crystal  system  functional  remark  equilibrium trap charge state with the Fermi level at E_v of Al0.25Ga0.75N [e]  stable charge state for the Fermi level at the Al0.25Ga0.75N conduction band minimum [e]
O vacancy close to the Al0.25Ga0.75N(0001)/Al2O3 interface  Al2O3/Al0.25Ga0.75N interface #2 (N-polar, (000-1)), 1.1 Å on the amorphous Al2O3 side, bonded to 3 Al  HISS  one site in one model; shallow levels aren't counted; a nearby site is lower; a lower state of another sort isn't counted; the defect moves or rebonds away from this site; a lower structure may be missing  2  -1
2Si+1Ga-backed N dangling-bond trap near Si3N4 on polar-face Al0.25Ga0.75N  1.1 Å into the amorphous Si3N4 from interface 1, the metal face, (0001), of Al0.25Ga0.75N against Si3N4  HISS  one site in one model; shallow levels aren't counted  1  -1
N DB with three Ga back bonds near the SiO2/Al0.25Ga0.75N interfaces on the polar faces  1.1 Å inside Al0.25Ga0.75N from interface 2, SiO2/Al0.25Ga0.75N on the (000-1) N face  TASK  one site in one model; shallow levels aren't counted  0.00  -1